one Ru atom adsorbed on two Ti monolayers grown pseudomorphically on Ta(110)
functional: PBEsol
remark: the program warned about an electronic state; the added element's arrangement is assumed
shortest distance to an Ti atom at the transition state of the lowest-barrier hop: 2.23 Å
vertical distance above the clean surface's outermost atom at the saddle of the minimum-barrier hop: 1.60 Å
magnitude of the adatom's Hirshfeld spin moment at the transition state of the lowest-barrier hop: 0.00 Bohr magnetons